DFT results

When trigonal Ba₃Zn₂In₂Sn₄ [P3̄m1] is calculated with r²SCAN, the nearest neighbours (Zn–Sn) is 2.76 Å, the nearest neighbours (In–Sn) is 2.89 Å and the nearest neighbours (Ba–Sn) is 3.52 Å. When MgAgZnAl [F-43m] is calculated with r²SCAN, the nearest neighbours (Ag–Al) is 2.78 Å, the nearest neighbours (Mg–Ag) is 2.78 Å and the nearest neighbours (Mg–Zn) is 2.78 Å. We ran r²SCAN on tetragonal PuOs₂Si₂ [I4/mmm] and found that its nearest neighbours (Os–Si) is 2.39 Å and its nearest neighbours (Pu–Si) is 3.20 Å. We ran r2SCAN+rVV10 on orthorhombic BaCaPb₂Cl₈ [Pmmm] and found that its nearest neighbours (Ca–Cl) is 2.87 Å, its nearest neighbours (Pb–Cl) is 2.97 Å and its nearest neighbours (Ba–Cl) is 3.09 Å. When tetragonal FeHfTaO₆ [P4₂nm] is calculated with r2SCAN+U, the nearest neighbours (Ta–O) is 1.98 Å, the nearest neighbours (Fe–O) is 2.03 Å and the nearest neighbours (Hf–O) is 2.07 Å. We ran r²SCAN on hexagonal Sc₃Al [P6₃/mmc] and found that its nearest neighbours (Sc–Sc) is 3.06 Å and its nearest neighbours (Sc–Al) is 3.10 Å. When monoclinic MnTa₂Te₄ [C2/m] is calculated with r²SCAN, the nearest neighbours (Mn–Te) is 2.76 Å and the nearest neighbours (Ta–Te) is 2.77 Å. We ran r²SCAN on tetragonal In₄Ga₅ [I4/mmm] and found that its nearest neighbours (Ga–Ga) is 2.82 Å and its nearest neighbours (In–Ga) is 2.90 Å. When hexagonal Nb₃GaC₂ [P6₃/mmc] is calculated with r²SCAN, the nearest neighbours (Nb–C) is 2.19 Å and the nearest neighbours (Nb–Ga) is 2.83 Å. We ran r²SCAN on hexagonal Cr₄GaGeC₂ [P6̄m2] and found that its nearest neighbours (Cr–C) is 2.01 Å, its nearest neighbours (Cr–Ge) is 2.65 Å and its nearest neighbours (Cr–Ga) is 2.69 Å. When monoclinic LiCrF₄ [P2₁/c] is calculated with r2SCAN+U, the nearest neighbours (Cr–F) is 1.88 Å and the nearest neighbours (Li–F) is 2.01 Å. We ran r²SCAN on monoclinic Ca₃Mg₂Pd₄ [C2/m] and found that its nearest neighbours (Mg–Pd) is 2.60 Å and its nearest neighbours (Ca–Pd) is 2.92 Å.